Within optB88-vdW, tetragonal Nb3Zn2 (I4/mmm, No. 139) is found to have a theoretical VBM–CBM gap of 0.0 eV.

tetragonal CoPt8 (I4/mmm, No. 139) (at 10 GPa) was studied in LDA (VWN), where its mean density of states in a window of roughly ±0.2 eV centred on E_F equals 1.404 states/eV per atom, its spin polarization ratio near the Fermi energy equals -34.24 % and its maximum local spin moment equals 2.031 Bohr magnetons.

monoclinic Cu2GeS3 was studied in PET-OMat-S (machine-learned potential), where its cell volume per atom equals 19 Å³/atom.

W4AlB (I422) was studied in r²SCAN, where its calculated density equals 15.60 g/cc, its average nearest-neighbor distance equals 2.465 angstrom, its mean interatomic distance between boron and its 10 nearest neighbouring atoms equals 2.480 angstrom and its mean interatomic distance between aluminum and its 10 nearest neighbouring atoms equals 2.480 angstrom.

tetragonal GaPSe4 (P-42c, No. 112) (at 0.5 GPa) was studied in DFT-LDA, where its theoretical VBM–CBM gap equals 1.3 eV.

tetragonal Ca2SbAu (I4/mmm, No. 139) was studied in r²SCAN+D3(BJ), where its cell volume per atom equals 26 Å³/atom.

Within DFT-LDA, tetragonal TaAu2 (I4/mmm, No. 139) is found to have a lowest Γ-point phonon frequency excluding acoustic modes (imaginary reported as negative) of 121.0 cm⁻¹.

NbWV4 (F-43m) (on the lattice of MnWV4) was studied in HSE, where its lowest Γ-point phonon frequency excluding acoustic modes (imaginary reported as negative) equals 180.5 cm⁻¹.